Simulation summary

* NiCu3Al2 (space group P-3m1): r2SCAN meta-GGA min. optical phonon freq. at Γ (imag. as negative) 73.68 1/cm
* SrRa4O5 (space group I4/m): PET-MAD-S 1.6 (machine-learned potential) shear modulus (VRH average) 22.19 GPa, polycrystalline Young's modulus (Hill) 59.51 GPa, elastic stiffness constant C11 91.13 GPa, elastic stiffness constant C12 49.02 GPa, elastic stiffness constant C13 45.00 GPa, elastic stiffness constant C33 102.4 GPa